Relaxed structures from a DFT study of F on O's site next to interstitial H in BeO (P63mc)

They can include metastable forms, forms that only their symmetry keeps from distorting, and reference structures, such as a clean host or a free molecule. Many lattices were held, and may come from another functional. Learned potentials proposed many of the starting structures, and made any amorphous part.

A supercell with the defect (52 Be, 1 F, 1 H and 51 O atoms, charge -2), relaxed in r2SCAN:
105
Lattice="2.6907 -9.321 0 -9.4176 2.3303 0 0 -4.6605 -8.7411" pbc="T T T"
Be -2.666 -8.004 -8.713
Be -8.022 -3.059 -8.739
Be -1.616 -10.29 -8.604
Be -3.82 -10.101 -8.639
Be -2.662 -12.41 -8.549
H -2.652 -9.427 -8.222
O -6.734 -10.106 -7.098
O 1.353 -10.119 -7.089
O -5.384 -7.775 -7.103
O 0.002 -7.777 -7.101
O -6.757 -5.473 -7.091
O -4.024 -5.471 -7.085
O -1.337 -5.444 -7.095
O -8.067 -3.119 -7.079
O -2.694 -3.124 -7.087
Be -2.694 -10.97 -7.039
O -4.134 -10.102 -6.968
O -2.683 -7.761 -7.026
O -1.247 -10.116 -6.936
O -5.4 -3.303 -6.934
Be -6.719 -8.551 -6.574
Be 1.327 -8.572 -6.567
Be -5.396 -6.233 -6.587
Be -2.684 -6.234 -6.578
Be 0.012 -6.234 -6.588
Be -1.346 -3.881 -6.589
Be 0.019 -10.899 -6.51
Be -4.04 -8.568 -6.534
Be -1.336 -8.582 -6.536
Be -6.757 -3.94 -6.499
Be -4.022 -3.924 -6.523
Be -8.088 -1.572 -6.522
O -1.332 -3.863 -4.95
O 0.029 -10.89 -4.864
O 1.335 -8.56 -4.9
O -6.719 -8.539 -4.913
O -4.047 -8.536 -4.888
O -1.335 -8.543 -4.882
O -5.413 -6.223 -4.947
O -2.689 -6.206 -4.91
O 0.02 -6.235 -4.946
O -6.757 -3.909 -4.863
O -4.018 -3.874 -4.907
O -8.089 -1.573 -4.875
O -5.386 -1.555 -4.786
Be -4.09 -5.413 -4.457
Be -1.292 -5.41 -4.47
Be -1.367 -10.124 -4.374
Be 1.347 -10.107 -4.351
Be -5.379 -7.764 -4.371
Be -2.687 -7.796 -4.411
Be -0.005 -7.775 -4.365
Be -6.744 -5.449 -4.358
Be -8.079 -3.114 -4.352
Be -5.392 -3.074 -4.383
Be -2.683 -3.111 -4.365
Be 0.012 -3.097 -4.378
Be -6.702 -0.795 -4.375
O -4.128 -5.403 -2.884
O -1.259 -5.391 -2.892
O -2.685 -7.756 -2.772
O 0.028 -3.067 -2.754
O 1.354 -10.093 -2.706
O -0.003 -7.758 -2.715
O -5.372 -7.746 -2.723
O -6.745 -5.441 -2.712
O -8.076 -3.098 -2.709
O -5.411 -3.099 -2.723
O -2.695 -3.112 -2.742
O -4.025 -0.766 -2.693
O -6.732 -0.747 -2.695
Be -2.689 -6.143 -2.626
Be -4.019 -8.513 -2.166
Be -1.354 -8.533 -2.165
Be 1.337 -8.54 -2.165
Be -5.37 -6.192 -2.184
Be -0.022 -6.191 -2.184
Be -6.737 -3.877 -2.18
Be -4.066 -3.875 -2.21
Be -1.319 -3.856 -2.208
Be -8.068 -1.532 -2.185
Be -5.385 -1.543 -2.194
Be 0.017 -1.535 -2.173
Be -2.692 -1.567 -2.149
F -2.697 -5.782 -1.21
O -4.123 -3.819 -0.613
O -1.255 -3.749 -0.65
O -1.356 -8.552 -0.521
O 1.345 -8.532 -0.528
O -5.339 -6.19 -0.547
O -0.053 -6.209 -0.547
O -6.762 -3.878 -0.536
O -8.062 -1.543 -0.54
O -5.396 -1.535 -0.531
O -2.686 -1.54 -0.528
O 0.041 -1.506 -0.532
O -6.698 0.802 -0.519
Be -0.039 -7.743 -0.002
Be -6.695 -5.434 -0.012
Be 1.287 -5.437 -0.009
Be -5.395 -3.101 -0.027
Be 0.002 -3.088 -0.031
Be -6.726 -0.759 -0.006
Be -4.019 -0.795 -0.01
Be -1.351 -0.786 -0.015

A supercell with the defect (52 Be, 1 F, 1 H and 51 O atoms, charge -2), relaxed in HSE06:
105
Lattice="2.6907 -9.321 0 -9.4176 2.3303 0 0 -4.6605 -8.7411" pbc="T T T"
Be -2.666 -8.003 -8.713
Be -8.021 -3.059 -8.739
Be -1.614 -10.288 -8.603
Be -3.822 -10.098 -8.64
Be -2.663 -12.413 -8.549
H -2.652 -9.426 -8.217
O -6.734 -10.105 -7.098
O 1.352 -10.119 -7.089
O -5.384 -7.775 -7.103
O 0.002 -7.776 -7.101
O -6.757 -5.473 -7.091
O -4.025 -5.471 -7.085
O -1.337 -5.443 -7.094
O -8.067 -3.118 -7.079
O -2.694 -3.124 -7.087
Be -2.694 -10.97 -7.04
O -4.133 -10.102 -6.972
O -2.683 -7.761 -7.026
O -1.248 -10.117 -6.94
O -5.4 -3.302 -6.936
Be -6.719 -8.551 -6.574
Be 1.327 -8.572 -6.566
Be -5.396 -6.233 -6.586
Be -2.683 -6.233 -6.577
Be 0.011 -6.234 -6.587
Be -1.345 -3.881 -6.589
Be 0.019 -10.899 -6.511
Be -4.04 -8.568 -6.535
Be -1.336 -8.581 -6.536
Be -6.758 -3.941 -6.5
Be -4.022 -3.924 -6.524
Be -8.089 -1.571 -6.522
O -1.333 -3.863 -4.95
O 0.028 -10.89 -4.865
O 1.335 -8.56 -4.9
O -6.719 -8.539 -4.913
O -4.047 -8.536 -4.889
O -1.335 -8.543 -4.883
O -5.413 -6.223 -4.946
O -2.689 -6.206 -4.91
O 0.02 -6.234 -4.945
O -6.756 -3.909 -4.864
O -4.019 -3.875 -4.907
O -8.089 -1.573 -4.875
O -5.386 -1.555 -4.784
Be -4.088 -5.415 -4.458
Be -1.293 -5.411 -4.47
Be -1.367 -10.124 -4.372
Be 1.348 -10.107 -4.352
Be -5.38 -7.765 -4.371
Be -2.687 -7.796 -4.41
Be -0.004 -7.775 -4.365
Be -6.743 -5.449 -4.358
Be -8.079 -3.114 -4.353
Be -5.392 -3.075 -4.381
Be -2.684 -3.11 -4.366
Be 0.011 -3.097 -4.379
Be -6.703 -0.794 -4.373
O -4.127 -5.403 -2.883
O -1.26 -5.391 -2.891
O -2.685 -7.756 -2.773
O 0.028 -3.068 -2.754
O 1.354 -10.093 -2.706
O -0.003 -7.758 -2.716
O -5.372 -7.746 -2.723
O -6.745 -5.441 -2.712
O -8.076 -3.098 -2.709
O -5.411 -3.1 -2.722
O -2.695 -3.111 -2.743
O -4.025 -0.766 -2.692
O -6.733 -0.747 -2.695
Be -2.689 -6.141 -2.624
Be -4.019 -8.514 -2.167
Be -1.354 -8.533 -2.166
Be 1.336 -8.54 -2.165
Be -5.372 -6.193 -2.185
Be -0.021 -6.191 -2.184
Be -6.737 -3.877 -2.18
Be -4.065 -3.875 -2.21
Be -1.319 -3.855 -2.21
Be -8.069 -1.532 -2.185
Be -5.385 -1.543 -2.195
Be 0.016 -1.535 -2.173
Be -2.692 -1.566 -2.149
F -2.697 -5.782 -1.208
O -4.122 -3.82 -0.612
O -1.254 -3.75 -0.65
O -1.356 -8.553 -0.521
O 1.344 -8.533 -0.528
O -5.342 -6.191 -0.548
O -0.051 -6.21 -0.548
O -6.762 -3.878 -0.536
O -8.062 -1.543 -0.54
O -5.396 -1.536 -0.532
O -2.686 -1.541 -0.528
O 0.041 -1.506 -0.532
O -6.698 0.8 -0.519
Be -0.04 -7.743 -0.001
Be -6.696 -5.435 -0.012
Be 1.289 -5.438 -0.009
Be -5.395 -3.1 -0.027
Be 0.003 -3.087 -0.031
Be -6.726 -0.759 -0.006
Be -4.02 -0.794 -0.01
Be -1.351 -0.785 -0.015

A supercell with the defect (52 Be, 1 F, 1 H and 51 O atoms, charge -2), relaxed in PBEsol:
105
Lattice="2.6907 -9.321 0 -9.4176 2.3303 0 0 -4.6605 -8.7411" pbc="T T T"
Be -2.68 -7.99 -8.711
Be -8.02 -3.059 -8.738
Be -2.678 -12.401 -8.561
Be -1.589 -10.218 -8.619
Be -3.814 -10.132 -8.634
H -2.674 -9.416 -8.187
O -6.735 -10.106 -7.098
O 1.356 -10.119 -7.09
O -5.384 -7.773 -7.104
O 0.003 -7.777 -7.1
O -6.757 -5.471 -7.092
O -4.025 -5.468 -7.087
O -1.337 -5.442 -7.092
O -8.069 -3.119 -7.08
O -2.693 -3.122 -7.089
Be -2.694 -10.954 -7.036
O -4.14 -10.101 -6.959
O -2.683 -7.754 -7.02
O -1.241 -10.111 -6.945
O -5.397 -3.293 -6.943
Be -6.716 -8.552 -6.572
Be 1.329 -8.573 -6.564
Be -5.396 -6.231 -6.588
Be -2.684 -6.227 -6.573
Be 0.012 -6.235 -6.587
Be -1.346 -3.879 -6.59
Be 0.026 -10.9 -6.511
Be -4.042 -8.566 -6.537
Be -1.336 -8.576 -6.535
Be -6.757 -3.937 -6.503
Be -4.02 -3.92 -6.529
Be -8.096 -1.575 -6.518
O -1.333 -3.862 -4.951
O 0.029 -10.891 -4.865
O 1.336 -8.562 -4.9
O -6.72 -8.54 -4.912
O -4.049 -8.534 -4.887
O -1.334 -8.543 -4.882
O -5.415 -6.224 -4.949
O -2.689 -6.204 -4.906
O 0.022 -6.238 -4.947
O -6.755 -3.909 -4.866
O -4.018 -3.873 -4.91
O -8.093 -1.575 -4.872
O -5.385 -1.553 -4.803
Be -4.091 -5.415 -4.462
Be -1.291 -5.412 -4.475
Be -1.364 -10.124 -4.376
Be -5.381 -7.764 -4.369
Be -2.688 -7.796 -4.411
Be -0.003 -7.776 -4.364
Be -6.742 -5.45 -4.358
Be -8.079 -3.116 -4.352
Be -5.391 -3.076 -4.39
Be -2.682 -3.113 -4.365
Be 0.008 -3.098 -4.375
Be -6.705 -0.794 -4.38
Be 1.349 -10.108 -4.35
O -4.131 -5.406 -2.885
O -1.252 -5.393 -2.894
O -2.685 -7.757 -2.77
O 1.353 -10.096 -2.704
O -0.002 -7.76 -2.715
O -5.375 -7.748 -2.722
O -6.746 -5.443 -2.713
O -8.073 -3.099 -2.71
O -5.41 -3.1 -2.73
O -2.69 -3.117 -2.739
O 0.024 -3.071 -2.748
O -4.023 -0.768 -2.694
O -6.732 -0.749 -2.701
Be -2.689 -6.142 -2.632
Be -4.021 -8.516 -2.169
Be -1.355 -8.533 -2.165
Be 1.335 -8.542 -2.163
Be -5.373 -6.194 -2.183
Be -0.016 -6.194 -2.184
Be -6.734 -3.879 -2.181
Be -4.066 -3.88 -2.21
Be -1.319 -3.869 -2.207
Be -2.692 -1.572 -2.15
Be -8.068 -1.535 -2.185
Be -5.385 -1.546 -2.197
Be 0.015 -1.538 -2.17
F -2.69 -5.757 -1.209
O -4.126 -3.818 -0.617
O -1.252 -3.789 -0.631
O -1.361 -8.549 -0.522
O 1.34 -8.536 -0.526
O -5.345 -6.192 -0.548
O -0.045 -6.207 -0.549
O -6.762 -3.88 -0.537
O -2.685 -1.559 -0.522
O -8.06 -1.546 -0.54
O -5.396 -1.535 -0.534
O 0.037 -1.514 -0.529
O -6.702 0.796 -0.524
Be -0.043 -7.739 -0.002
Be -6.697 -5.436 -0.012
Be 1.293 -5.439 -0.01
Be -5.397 -3.102 -0.027
Be 0.008 -3.092 -0.024
Be -6.725 -0.759 -0.006
Be -4.023 -0.794 -0.01
Be -1.351 -0.788 -0.012

A supercell with the defect (52 Be, 1 F, 1 H and 51 O atoms, charge -2), relaxed in RPBE:
105
Lattice="2.6907 -9.321 0 -9.4176 2.3303 0 0 -4.6605 -8.7411" pbc="T T T"
Be -2.676 -8.002 -8.712
Be -8.019 -3.057 -8.737
Be -2.672 -12.389 -8.551
Be -1.601 -10.254 -8.603
Be -3.811 -10.133 -8.628
H -2.666 -9.423 -8.206
O -6.734 -10.105 -7.098
O 1.355 -10.118 -7.09
O -5.383 -7.773 -7.105
O 0.002 -7.776 -7.101
O -6.758 -5.471 -7.093
O -4.024 -5.468 -7.088
O -1.337 -5.442 -7.093
O -8.068 -3.118 -7.079
O -2.694 -3.122 -7.088
Be -2.694 -10.96 -7.03
O -4.137 -10.101 -6.959
O -2.683 -7.757 -7.025
O -1.243 -10.111 -6.939
O -5.4 -3.297 -6.934
Be -6.716 -8.551 -6.573
Be 1.327 -8.572 -6.565
Be -5.396 -6.23 -6.59
Be -2.684 -6.229 -6.577
Be 0.012 -6.234 -6.588
Be -1.346 -3.879 -6.591
Be 0.025 -10.9 -6.51
Be -4.041 -8.565 -6.539
Be -1.336 -8.576 -6.537
Be -6.76 -3.939 -6.501
Be -4.019 -3.921 -6.528
Be -8.094 -1.574 -6.519
O -1.333 -3.861 -4.951
O 0.03 -10.889 -4.864
O 1.335 -8.56 -4.9
O -6.719 -8.539 -4.913
O -4.05 -8.535 -4.89
O -1.333 -8.542 -4.884
O -5.414 -6.222 -4.949
O -2.689 -6.204 -4.908
O 0.02 -6.236 -4.946
O -6.757 -3.909 -4.863
O -4.017 -3.872 -4.908
O -8.092 -1.574 -4.872
O -5.385 -1.553 -4.808
Be -4.09 -5.413 -4.462
Be -1.292 -5.41 -4.474
Be -1.364 -10.123 -4.377
Be -5.38 -7.763 -4.37
Be -2.688 -7.798 -4.415
Be -0.003 -7.775 -4.364
Be -6.743 -5.45 -4.357
Be -8.08 -3.115 -4.35
Be -5.391 -3.075 -4.39
Be -2.682 -3.111 -4.365
Be 0.009 -3.096 -4.376
Be -6.705 -0.793 -4.381
Be 1.349 -10.107 -4.35
O -4.129 -5.402 -2.883
O -1.257 -5.39 -2.891
O -2.685 -7.762 -2.779
O 1.353 -10.094 -2.704
O -0.003 -7.757 -2.714
O -5.373 -7.746 -2.722
O -6.745 -5.442 -2.711
O -8.076 -3.098 -2.707
O -5.411 -3.098 -2.729
O -2.691 -3.114 -2.739
O 0.025 -3.068 -2.75
O -4.023 -0.767 -2.695
O -6.732 -0.747 -2.7
Be -2.69 -6.145 -2.642
Be -4.018 -8.514 -2.17
Be -1.356 -8.532 -2.167
Be 1.335 -8.54 -2.163
Be -5.371 -6.192 -2.181
Be -0.02 -6.191 -2.181
Be -6.735 -3.877 -2.18
Be -4.066 -3.877 -2.211
Be -1.319 -3.864 -2.208
Be -8.068 -1.532 -2.185
Be -5.384 -1.544 -2.197
Be 0.016 -1.535 -2.17
Be -2.692 -1.57 -2.149
F -2.695 -5.822 -1.203
O -4.124 -3.823 -0.617
O -1.253 -3.783 -0.638
O -1.363 -8.544 -0.522
O 1.34 -8.534 -0.525
O -5.34 -6.19 -0.544
O -0.051 -6.204 -0.546
O -6.763 -3.878 -0.536
O -2.686 -1.554 -0.523
O -8.059 -1.542 -0.54
O -5.396 -1.534 -0.534
O 0.039 -1.511 -0.529
O -6.695 0.806 -0.522
Be -0.043 -7.738 -0.001
Be -6.695 -5.435 -0.012
Be 1.291 -5.436 -0.009
Be -5.395 -3.102 -0.029
Be 0.006 -3.091 -0.027
Be -6.724 -0.754 -0.007
Be -4.022 -0.791 -0.012
Be -1.351 -0.787 -0.014
